{"compound": "Ta adatom on Ti(0001)", "method": "PBEsol", "remark": "the program warned about an electronic state", "distance to the nearest Ti atom (at the easiest hop's saddle) [Å]": 2.32, "height above the clean surface's outermost atom (at the easiest hop's saddle) [Å]": 1.69, "magnitude of its Hirshfeld spin moment (at the easiest hop's saddle) [μB]": 0.58}
{"compound": "Si(111), with one H on each top Si atom", "system": "etch step (*Si)GeH(OH)2 + HCl(g) → *SiH + GeHCl(OH)2(g) (HCl breaking the last Ge-Si back bond), 1.15 nm² cell", "method": "RPBE//r2SCAN+rVV10", "remark": "r2SCAN+rVV10 missed its lab check on barriers", "activation barrier (from the adsorbed state) [eV]": 1.75, "transition-state energy (relative to the separated reactants) [eV]": 1.67, "reverse barrier (from the adsorbed products) [eV]": 2.12}
{"compound": "O vacancy holding two H in amorphous In-Zn oxide (In:Zn = 1:2)", "method": "HSE06", "remark": "a learned potential made the glass; not checked against measurements", "standard deviation over sites of the lowest single-hop barrier (charge 0, H moves among the metals) [eV]": 0.33}
{"compound": "Σ7 (321)[-111] symmetric tilt grain boundary in bcc Ta", "method": "r2SCAN", "remark": "this method missed its lab check", "grain boundary energy [J/m²]": 1.229, "excess volume per area [Å]": 0.09}
{"compound": "second transition state in the aqueous oxidation of the Si-Ge bond of Si(GeH3)2F-GeH3 (a cluster model of SiGe) by H2O2", "system": "3 further explicit waters, etchant at 1 mol/L, multistep oxidation; at this point: Ge-O forms, Si-Ge breaks and O-O breaks", "method": "ωB97M-V/SMD//B3LYP-D4", "Si-Ge Wiberg bond order (bond to the leaving group)": 0.77, "intrinsic atomic orbital charge on the central Si [e]": 0.82, "intrinsic atomic orbital charge on the leaving Ge [e]": 0.22}
{"compound": "freestanding (010)-oriented Hf0.5Zr0.5O2 thin film 6 cation layers thick, cut from the ferroelectric orthorhombic Pca2_1 phase", "system": "polar axis along c, alternating Hf and Zr planes, 2 HF adsorbed per 27 Å² surface cell on each side", "method": "HSE06 on r2SCAN+rVV10 geometries", "remark": "not checked against measurements; sensitive to the arrangement of H; the k-mesh can miss a band edge", "electron affinity (from the bulk band edge, mean of both faces) [eV]": 3.07}
{"compound": "Si2H6 adsorbed on Si-precovered Rh(111) with 9.9 Si atoms per nm²", "system": "1.01 nm² surface supercell", "method": "rev-vdW-DF2", "remark": "this method missed its lab check on clean surfaces", "adsorption energy (negative if bound) [eV]": -0.38}
{"compound": "amorphous In-Ga-Zn oxide (In:Ga:Zn = 3:1:2)", "system": "O atom (bonded to 3 In and 1 Zn at 1.93 to 2.25 Å), defect-free, quenched sample 3", "method": "LAK on r2SCAN geometries", "remark": "such values missed their lab check; a learned potential made the glass", "quadrupole coupling C_Q of ¹⁷O [MHz]": 2.69}